When Cu5Ge (C2/m) (-3.6% biaxial strain in the (100) plane, other dimensions held) is calculated with PBEsol, the D(E) averaged from about 0.2 eV below to about 0.2 eV above EF is 0.283 states/eV per atom, the elastic strain energy is 38.71 meV per atom and the mean biaxial stress (tension positive) is -15.64 GPa. We ran PBEsol+SOC on InB₂ (P6/mmm, #191) and found that its D(E) averaged from about 0.2 eV below to about 0.2 eV above EF is 0.274 states/eV per atom. When MoRu (R3̄m, #166) (on the lattice of MoAg) is calculated with PBEsol, the D(E) averaged from about 0.2 eV below to about 0.2 eV above EF is 1.185 states/eV per atom and the mean Fermi speed is 4.652 10⁵ m/s. When BaIrRhO₆ (P312, #149) (at 4 GPa) is calculated with LAK (remark: doubtful: the average over energy may be far from the value at the Fermi level itself, and can even change the other way), the D(E) averaged from about 0.2 eV below to about 0.2 eV above EF is 0.371 states/eV per atom. We ran PBEsol on AuLi2 (Immm) and found that its D(E) averaged from about 0.2 eV below to about 0.2 eV above EF is 0.277 states/eV per atom, its mean Fermi speed is 7.969 10⁵ m/s, its Hill shear modulus is 19.11 GPa, its Hill-averaged Young's modulus is 50.90 GPa, its polycrystalline Poisson's ratio ν (Hill average) is 0.332 and its speed of sound (longitudinal, polycrystalline) is 3.106 km/s. We ran BEEF-vdW on Al₄NP₂Sb (Amm2, #38) and found that its D(E) averaged from about 0.2 eV below to about 0.2 eV above EF is 0.147 states/eV per atom. We ran PBEsol on SrPdAuAsSb (P4/nmm) and found that its D(E) averaged from about 0.2 eV below to about 0.2 eV above EF is 0.338 states/eV per atom. When Rh₄AgCu (Amm2, #38) (on the lattice of Co4AgCu) is calculated with HSE06, the D(E) averaged from about 0.2 eV below to about 0.2 eV above EF is 0.877 states/eV per atom. When V₄Mo₃Ru₂ (P3̄m1, #164) (at 4 GPa) is calculated with PBEsol, the D(E) averaged from about 0.2 eV below to about 0.2 eV above EF is 0.693 states/eV per atom. When ZrRh₄Ga₃ (R3̄m, #166) (+2% biaxial strain in the (0001) plane, other dimensions held) is calculated with WC, the D(E) averaged from about 0.2 eV below to about 0.2 eV above EF is 0.622 states/eV per atom. We ran mBEEF on SnCd2STe2 (P-3m1) and found that its D(E) averaged from about 0.2 eV below to about 0.2 eV above EF is 0.146 states/eV per atom. When IrCo₄Ni₂ (R3m, #160) is calculated with r²SCAN, the D(E) averaged from about 0.2 eV below to about 0.2 eV above EF is 0.936 states/eV per atom, the spin polarization near EF is -59.53 % and the maximum atom-resolved spin moment is 1.957 μ_B. When CdCo₂AsP (I4mm, #107) is calculated with AM05, the D(E) averaged from about 0.2 eV below to about 0.2 eV above EF is 0.685 states/eV per atom, the spin polarization near EF is -3.54 % and the maximum atom-resolved spin moment is 0.118 μ_B. We ran r²SCAN on La₂HfRh₄Ge₃ (P4̄m2, #115) (-1% biaxial strain in the (100) plane) and found that its D(E) averaged from about 0.2 eV below to about 0.2 eV above EF is 0.482 states/eV per atom, its elastic strain energy is 2.463 meV per atom and its mean biaxial stress (tension positive) is -1.937 GPa. When InGa4P2N2Sb (Cm) is calculated with rSCAN, the D(E) averaged from about 0.2 eV below to about 0.2 eV above EF is 0.107 states/eV per atom. We ran TM on PdAu2 (C2/m) (-1.2% uniaxial strain along [010]) and found that its D(E) averaged from about 0.2 eV below to about 0.2 eV above EF is 0.361 states/eV per atom. When Sc₂CuC₂ (C2/m, #12) (-2% uniaxial strain along [001]) is calculated with PBEsol, the D(E) averaged from about 0.2 eV below to about 0.2 eV above EF is 0.436 states/eV per atom, the elastic strain energy is 1.319 meV per atom and the longitudinal stress in uniaxial tension (+) or compression (−) is -1.714 GPa. We ran vdW-DF2 on YNi₃B₂ (P6/mmm, #191) (on the lattice of YRh3B2) and found that its D(E) averaged from about 0.2 eV below to about 0.2 eV above EF is 0.793 states/eV per atom and its maximum atom-resolved spin moment is 0.001 μ_B. We ran HSE06 on Ta3VCo2 (Fmm2) (+1.5% uniaxial strain along [001], other dimensions held) and found that its D(E) averaged from about 0.2 eV below to about 0.2 eV above EF is 0.585 states/eV per atom. When Co₃CuAl₂ (P3m1, #156) (at 4.5 GPa) is calculated with optB86b-vdW (remark: doubtful), the D(E) averaged from about 0.2 eV below to about 0.2 eV above EF is 0.971 states/eV per atom, the spin polarization near EF is -16.97 % and the maximum atom-resolved spin moment is 1.099 μ_B. We ran rSCAN on Hf2Zr6ON (Fm-3m) (+1% uniaxial strain along [110]) and found that its D(E) averaged from about 0.2 eV below to about 0.2 eV above EF is 0.779 states/eV per atom. When ordered Nb₂W₂.₅Mo₀.₅ (P4/mmm, #123) is calculated with LDA, the D(E) averaged from about 0.2 eV below to about 0.2 eV above EF is 0.505 states/eV per atom. When TaCu₅ (P6̄2m, #189) (+3% uniaxial strain along [0001], other dimensions held) is calculated with r²SCAN, the D(E) averaged from about 0.2 eV below to about 0.2 eV above EF is 0.371 states/eV per atom and the longitudinal stress in uniaxial tension (+) or compression (−) is 7.800 GPa. We ran PBEsol on Ti3Rh2Cu2Al (Pmm2) (+2.4% biaxial strain in the (001) plane) and found that its D(E) averaged from about 0.2 eV below to about 0.2 eV above EF is 0.933 states/eV per atom, its elastic strain energy is 2.731 meV per atom and its mean biaxial stress (tension positive) is 1.623 GPa. When Ca₂Pt₂GaSn₃ (Cm, #8) (at 1 GPa) is calculated with r²SCAN, the D(E) averaged from about 0.2 eV below to about 0.2 eV above EF is 0.291 states/eV per atom. We ran PBEsol on Cd₂Sn₂STe₃ (P4/mmm, #123) and found that its D(E) averaged from about 0.2 eV below to about 0.2 eV above EF is 0.230 states/eV per atom, its Hill shear modulus is 22.91 GPa, its Hill-averaged Young's modulus is 60.35 GPa, its stiffness matrix element C11 is 92.64 GPa, its stiffness matrix element C12 is 54.18 GPa and its stiffness matrix element C13 is 24.88 GPa. When Ti₃NbRu₃Co (P4mm, #99) is calculated with r²SCAN, the D(E) averaged from about 0.2 eV below to about 0.2 eV above EF is 0.366 states/eV per atom, the spin polarization near EF is 26.90 %, the Hill shear modulus is 101.1 GPa, the Hill-averaged Young's modulus is 262.5 GPa, the stiffness matrix element C11 is 386.3 GPa and the stiffness matrix element C12 is 118.0 GPa. We ran HSE06 on MnSe₅F (P1, #1) and found that its D(E) averaged from about 0.2 eV below to about 0.2 eV above EF is 0.117 states/eV per atom, its spin polarization near EF is 18.11 % and its maximum atom-resolved spin moment is 4.512 μ_B. When Ti2Sb (P63/mmc) is calculated with MS1, the D(E) averaged from about 0.2 eV below to about 0.2 eV above EF is 1.181 states/eV per atom. When W₃BC₃ (Imm2, #44) is calculated with r²SCAN, the D(E) averaged from about 0.2 eV below to about 0.2 eV above EF is 0.491 states/eV per atom. We ran PBEsol on alpha-Ti (P63/mmc) (remark: doubtful: the average over energy may be far from the value at the Fermi level itself, and can even change the other way) and found that its D(E) averaged from about 0.2 eV below to about 0.2 eV above EF is 1.136 states/eV per atom. We ran MS-B86bl on TbTeF (P4/nmm, #129) (remark: doubtful: the cells may be in different spin or electronic states, so their differences needn't come from the stated change) and found that its D(E) averaged from about 0.2 eV below to about 0.2 eV above EF is 1.343 states/eV per atom.